Computed values

Task: estimate the r2SCAN+rVV10 result for Mg-doped antipolar orthorhombic Pbca ZrO2 with 6.25% Mg on the cation sites and 3.12% charge-compensating O vacancies on the O sites (polar-phase (001) in-plane lattice, ε∥ = +2%, this phase in its lowest-energy epitaxial orientation, single quasirandom Zr30Mg2O62 supercell).
Answer: volume per cation 34.25 Å3 and average in-plane stress (positive = tensile, negative = compressive) 6.1 GPa

Q: What does harmonic transition-state theory on RPBE//rev-vdW-DF2 give for the reaction SiH3N(CH3)2* → SiH2N(CH3)2* + H* on Si-terminated NbSi2(10-12) precovered with 5.2 I per nm² (1.53 nm² cell) (remark: an adsorbed state may be short-lived; the surface itself rearranges; the layer rearranges into a higher form than its reference, and a lower one may exist; no saddle, as the path falls straight to the products; may be too fast, as any rise to the separated fragments isn't counted; the reactant is unbound in this method, so this means little)?
A: The log10 of the forward rate constant in s⁻¹ at 200 °C is 13.0, the log10 of the forward rate constant in s⁻¹ at 300 °C is 13.1 and the log10 of the forward rate constant in s⁻¹ at 400 °C is 13.1.

Task: estimate the ωB97X-D3(BJ) result for the transition state for gas-phase ligand exchange between PtF6 and SiH2Cl2 to give PtClF5 and SiH2ClF (on the triplet potential energy surface, elementary step 1 of 2).
Answer: silicon–fluorine distance for the bond that the reaction forms 1.71 Å and silicon-fluorine bond order from Mayer analysis for the bond that the reaction forms 0.76

Q: What does r2SCAN+rVV10 give for a shorted capacitor of tetragonal (P4mm) PbTiO3 (001) between Cr(001) electrodes (16 cation planes thick, ending in TiO2 below and PbO above, bcc Cr strained to fit the film, abrupt single-domain model) (remark: not checked against measurements; carriers spilled into the film in r2SCAN+rVV10, so barriers and fields reflect a pinned band edge, not the interface)?
A: The top-electrode voltage that equalises the energies of the two polarisation states (to first order) is -0.48 V.

Q: What does DFT-r2SCAN give for S diffusion along the Σ9 (221)[1-10] symmetric tilt grain boundary in fcc Rh (remark: this method missed its lab check; may depend on the cell's width)?
A: The minimum activation energy over directions, referenced to bulk diffusion is -1.42 eV and the activation enthalpy of s·δ·Dgb relative to volume diffusion, lowest-energy direction is -3.06 eV.

Q: What does r2SCAN ΔSCF on r2SCAN+rVV10 geometries give for an N atom (in C8H21HfN2S; bonded to 2 C and Hf; one of 2 alike) of the adsorbed product of the step O-Hf(NEt2)3* + H2S → O-Hf(NEt2)2(SH)* + HNEt2 (earlier: Hf(NEt2)4 binds at O-H and loses NEt2 as HNEt2) on α-cristobalite SiO2(101) with 4.9 single silanols per nm² (coverage 0.61 per nm²) (remark: not checked against measurements; the product may have lower forms)?
A: The N 1s CLS referenced to N bonded to 2 C and Hf in free Hf(NEt2)4 molecule is 0.04 eV, the initial-state part of the N 1s shift (relative to N bonded to 2 C and Hf in gaseous Hf(NEt2)4) is 0.59 eV and the final-state (screening) part of the N 1s shift (relative to N bonded to 2 C and Hf in gaseous Hf(NEt2)4) is -0.55 eV.

Q: What does RPBE on r2SCAN geometries give for solute Fe atoms in PtAl2 (space group Fm-3m, cubic) (rich limits from the elemental reference phases or the onset of spontaneous vacancy formation, neglecting secondary compound phases) (remark: the same calculation in r2SCAN missed its lab check)?
A: The equilibrium Ea for Al-vacancy-assisted diffusion from the ground-state site, Pt-rich is 1.67 eV and the equilibrium activation energy for diffusion by the Al vacancy mechanism, relative to its most stable site (Al-rich limit) is 4.63 eV.

Task: estimate the HSE06 (partly with r2SCAN force constants) + T-matrix and Boltzmann transport result for a Zr atom occupying an Al lattice site in α-Al2O3 (space group R-3c, rhombohedral) (charge state 0, 1 unpaired electron, defect density 1e20 cm⁻³, isotropic average) (remark: the same calculation in r2SCAN missed its lab check; leaves out scattering by the defect's spin or reorientation).
Answer: lattice thermal conductivity reduction at room temperature 30 % and added lattice thermal resistivity Δ(1/κL) at room temperature 11 m K/kW

Task: estimate the DFT-r2SCAN result for an O atom (neighbours Ga at 2.01 Å (which has 5 O), Ga at 2.02 Å (5 O), In at 2.22 Å (6 O), In at 2.25 Å (4 O); 4.38 Å from the defect) at an O vacancy holding one H (charge 0; as H on metal; the missing O was bonded to 1 In and 2 Ga; nearest metals In at 2.1 Å, Ga at 2.1 Å, Ga at 2.2 Å, Ga at 3.1 Å and In at 3.4 Å) in amorphous In-Ga oxide (In:Ga = 1:1) (remark: not checked against measurements; a learned potential made the glass; this form is never the stable one in HSE06).
Answer: A_iso(¹⁷O) -42.1 MHz, smallest-magnitude principal value of the ¹⁷O hyperfine tensor -31.5 MHz, intermediate-magnitude principal component of the oxygen-17 hyperfine interaction -31.7 MHz and ¹⁷O hyperfine coupling Azz (largest-magnitude principal value) -63.2 MHz

Task: estimate the rev-vdW-DF2 result for Mo(PF3) adsorbed on Mo/Si-terminated tetragonal MoSi2(110) (remark: this method missed its lab check; a ligand is bound by another atom than usual).
Answer: formation energy ΔEf with respect to solid molybdenum and gaseous HF, PH3 and H2 -1.32 eV

Q: What does RPBE//r2SCAN+rVV10 give for initially bare NbN(100) after substitution of 10.3 N/nm² by O (0.78 nm^2 surface supercell) (remark: a rebuilt layer, which a real surface needn't reach)?
A: The work function is 3.84 eV and the work function change upon surface modification is 0.84 eV.

Q: What does rev-vdW-DF2 give for a 5-atom Nb cluster on monolayer MoTe2 (lowest form found, unreacted with the surface) (remark: the same calculation in r2SCAN+rVV10 missed its lab check)?
A: The energy per metal atom referenced to the bulk phase of the metal is 2.47 eV.

Task: estimate the DFT-r2SCAN result for O on N's site with added H near the interface of pseudomorphic Al0.25Ga0.75N on GaN(0001) (3.4 Å into the Al0.25Ga0.75N from interface 1, the Ga face, (0001), of GaN against Al0.25Ga0.75N) (remark: one site in one model; a metastable level in HSE06; the same calculation in HSE06 missed its lab check).
Answer: ε(+1/0) − E_VBM, GaN 0.97 eV

Task: estimate the RPBE on r2SCAN geometries result for a Sn atom occupying a N lattice site in Ta5N6 (space group P6_3/mcm, hexagonal) (remark: not checked against measurements).
Answer: solution energy of Sn relative to bulk Sn and N2 6.30 eV

Task: estimate the r2SCAN+rVV10 result for the reaction O-H* + Sn(dmamp)2 → O-Sn(dmamp)* + Hdmamp (first ligand exchange; dmamp = 1-dimethylamino-2-methyl-2-propoxo) on hydroxylated rutile-phase SnO2(110) bearing 4.7 terminal and 4.7 bridging OH groups per nm² (periodic surface cell, 1.29 nm²) (remark: sensitive to the slab's thickness).
Answer: Sn-O bond length of the newly formed bond in the product 2.05 Å

Task: estimate the DFT-r2SCAN result for I trapped at a vacancy of Ti in Ti2N (space group P42/mnm) (I next to 8 Ti and 2 N, host N displaced off the lattice sites, including the vacancy's formation, I taken from I2 gas, removed Ti referred to the pure element) (remark: not checked against measurements).
Answer: dissolution energy neglecting zero-point vibrations 5.24 eV and dissolution energy including zero-point vibrational energy 5.26 eV

Q: What does HSE06-D3(BJ)//r2SCAN+rVV10 give for the etch step (*Si)2(*SiH)Si• + FNO(g) → (*Si)2(*SiH)SiF + NO(g) (the dangling bond taking F from FNO) on H-terminated Si(100)-(2×1) (one H per dimer atom) (supercell cross-section 1.18 nm²) (remark: not checked against measurements; other bonds change too)?
A: The overall reaction energy (isolated reactants to isolated products) is -3.00 eV, the E(adsorbed products) − E(separated reactants) is -4.46 eV and the desorption energy E_des of the volatile product is 1.46 eV.

Q: What does rev-vdW-DF2 give for a bilayer of GaSe-type Ga2SeTe (Te-Ga-Ga-Se from the bottom) on GaSe-type Ga2SeTe (Se-Ga-Ga-Te from the bottom) midway between AbbA BccB and AbbA CaaC stacking (stacking listed bottom to top, anions in uppercase) (remark: not checked against measurements; sensitive to the choice of valence shells)?
A: The E_rel (reference: AbbA BccB stacking) is 17.57 meV per unit cell and the vertical distance between the nearest atomic planes of adjacent layers is 3.601 Å.

Task: estimate the harmonic transition-state theory on optB88-vdW//rev-vdW-DF2 result for the reaction CH3OH* → CH2OH* + H* on Ru(0001) precovered with 1.9 chd per nm² (1.59 nm² cell, chd: 1,3-cyclohexadiene) (remark: the same calculation in rev-vdW-DF2 missed its lab check on clean surfaces' barriers; any barrier to entering the layer is left out).
Answer: log10 of the reactive sticking coefficient at 300 °C, neglecting site blocking by the layer -4.6

Task: estimate the DFT-r2SCAN result for interstitial S in Mo3Si (space group Pm-3n) (most stable site, S next to 1 Si and 4 Mo, host Si displaced off the lattice sites, S taken from S2 gas) (remark: not checked against measurements).
Answer: dissolution energy neglecting zero-point vibrations 5.06 eV and dissolution energy including zero-point vibrational energy 5.11 eV

Task: estimate the r2SCAN with semicore states result for an O atom (bonded to 1 Ga and 2 Zn at 1.79 to 1.94 Å) in amorphous Ga-Zn oxide (Ga:Zn = 1:1) (defect-free, quenched sample 6) (remark: such values missed their lab check; a learned potential made the glass).
Answer: ¹⁷O quadrupolar coupling constant C_Q 4.51 MHz

Task: estimate the LAK ΔSCF on r2SCAN geometries result for an O atom (neighbours Ga at 1.83 Å (which has 4 O), Ga at 1.85 Å (4 O), Zn at 2.14 Å (4 O); 3.19 Å from the defect) at an O vacancy (charge 0; the missing O was bonded to 1 In and 2 Zn; nearest metals Zn at 1.9 Å, Zn at 2.0 Å, Ga at 2.7 Å, In at 2.7 Å and Zn at 3.5 Å) in amorphous In-Ga-Zn oxide (In:Ga:Zn = 1:1:2) (remark: not checked against measurements; a learned potential made the glass).
Answer: O 1s core-level shift (CLS) from the mean O binding energy in the pristine film 0.39 eV

Q: What does r2SCAN+rVV10 on rescaled r2SCAN geometries give for H bound to the B vacancy in HfB2 (space group P6/mmm, hexagonal) (H at a site neighboring 1 B) (remark: not checked against measurements)?
A: The binding energy Eb between the vacancy and the H interstitial (zero-point vibrations omitted, positive if binding is favourable) is 1.94 eV and the Eb(H–vacancy) for interstitial H (positive = bound, incl. r²SCAN ZPE) is 2.02 eV.

Q: What does DFT-HSE06 give for interstitial H in diamond-cubic Ge (space group Fd-3m, cubic) (at the measured lattice, charge 0, spin 1/2, about D3d symmetry, nucleus: Ge with 4 Ge at 2.43 to 2.45 Å, 5.92 Å from the atom with the most spin, mean of 6 alike) (remark: this charge is never the stable one; probably depends on the cell's size; the isotropic part lacks core polarization)?
A: The isotropic component of the germanium-73 hyperfine tensor is -19.1 MHz and the ⁷³Ge dipolar hyperfine constant T (A∥ = a_iso + 2T) is -0.43 MHz.